Simulation summary

compound  symmetry  method  result
Rh$_{2}$IrIn$_{3}$  Cmmm  r²SCAN  Bader partial charge averaged over Rh sites -0.66 e; Bader partial charge averaged over Ir sites -0.99 e; Bader partial charge averaged over In sites 0.77 e
Sc$_{4}$SnC$_{2}$Te  P$\bar{6}$m2  r²SCAN  Bader partial charge averaged over Sc sites 1.67 e; Bader partial charge averaged over Sn sites -1.10 e; Bader partial charge averaged over C sites -2.24 e; Bader partial charge averaged over Te sites -1.09 e
YCo3  R-3m  r²SCAN  Bader partial charge averaged over Y sites 1.55 e; Bader partial charge averaged over Co sites -0.52 e
Pb5Cu2Cl12  C2/m  r2SCAN+rVV10  Bader partial charge averaged over Pb sites 1.35 e; Bader partial charge averaged over Cu sites 0.69 e; Bader partial charge averaged over Cl sites -0.68 e
CsLuAgTe$_{3}$  Cmcm  r2SCAN+rVV10  Bader partial charge averaged over Cs sites 0.77 e; Bader partial charge averaged over Ag sites 0.01 e; Bader partial charge averaged over Lu sites 1.78 e; Bader partial charge averaged over Te sites -0.86 e
MnVO4  C2/m  r2SCAN+U  Bader partial charge averaged over Mn sites 1.89 e; Bader partial charge averaged over V sites 2.34 e; Bader partial charge averaged over O sites -1.06 e
GdCu$_{2}$Sn$_{2}$  P4/nmm  r²SCAN  Bader partial charge averaged over Gd sites 1.57 e; Bader partial charge averaged over Cu sites -0.45 e; Bader partial charge averaged over Sn sites -0.34 e
CaPd$_{4}$CuGa$_{2}$  R$\bar{3}$m  r²SCAN  Bader partial charge averaged over Ca sites 1.40 e; Bader partial charge averaged over Pd sites -0.64 e; Bader partial charge averaged over Cu sites 0.24 e; Bader partial charge averaged over Ga sites 0.45 e
Tl$_{2}$AcPuS$_{4}$  P2/m  r2SCAN+rVV10  Bader partial charge averaged over Tl sites 0.59 e; Bader partial charge averaged over Ac sites 2.04 e; Bader partial charge averaged over Pu sites 1.83 e; Bader partial charge averaged over S sites -1.26 e
La$_{2}$Ni$_{3}$  Immm  r²SCAN  Bader partial charge averaged over La sites 1.14 e; Bader partial charge averaged over Ni sites -0.76 e
Nb$_{2}$FeSi$_{2}$  C2/m  r²SCAN  Bader partial charge averaged over Nb sites 1.04 e; Bader partial charge averaged over Fe sites -0.61 e; Bader partial charge averaged over Si sites -0.74 e
epsilon-Cu$_{3}$Sb  Pmmn  r²SCAN  Bader partial charge averaged over Cu sites 0.03 e; Bader partial charge averaged over Sb sites -0.09 e
Ba$_{2}$PCl  R$\bar{3}$m  r2SCAN+rVV10  Bader partial charge averaged over Ba sites 1.38 e; Bader partial charge averaged over P sites -1.89 e; Bader partial charge averaged over Cl sites -0.87 e
Rb$_{2}$UO$_{4}$  I4/mmm  r²SCAN  Bader partial charge averaged over Rb sites 0.86 e; Bader partial charge averaged over U sites 2.96 e; Bader partial charge averaged over O sites -1.17 e
Ti$_{5}$Sn$_{2}$P$_{2}$  Cmce  r²SCAN  Bader partial charge averaged over Ti sites 1.21 e; Bader partial charge averaged over Sn sites -1.20 e; Bader partial charge averaged over P sites -1.83 e
C10H12O3  P-1  r2SCAN+rVV10  Bader partial charge averaged over C sites 0.25 e; Bader partial charge averaged over H sites 0.10 e; Bader partial charge averaged over O sites -1.22 e